Computed values

* monoclinic Cu2 Mg1 S2 Se2 Si1 [C2]: r2SCAN+rVV10 elastic shear modulus 29 GPa, modulus of elasticity in tension 76 GPa